First-principles data

Task: estimate the HSE06 result for Mg on C's site next to Si on C's site in C in Fd-3m (charge +1, spin 1/2, about Cs symmetry, nucleus: C with 4 C at 1.48 to 1.57 Å, 1.48 Å from the atom with the most spin, mean of 2 alike) (remark: probably depends on the cell's size).
Answer: principal ¹³C hyperfine value (smallest in size) -3.86 MHz, principal ¹³C hyperfine value (middle in size) -12.2 MHz, principal ¹³C hyperfine value (largest in size) -13.0 MHz and core-polarization part of the isotropic ¹³C hyperfine coupling -1.79 MHz

Task: estimate the HSE06 result for a V_C-Ga_Si pair in 4H-carborundum in P63mc, No. 186 (4H polytype, charge 0, spin 1/2, on the hexagonal site of Si and the quasi-cubic site of C, about Cs symmetry, nucleus: C with 4 Si at 1.87 to 1.89 Å, 4.88 Å from the atom with the most spin, mean of 2 alike).
Answer: principal ¹³C hyperfine value (smallest in size) 21.4 MHz, principal ¹³C hyperfine value (middle in size) 21.9 MHz, principal ¹³C hyperfine value (largest in size) 30.3 MHz and core-polarization part of the isotropic ¹³C hyperfine coupling -2.44 MHz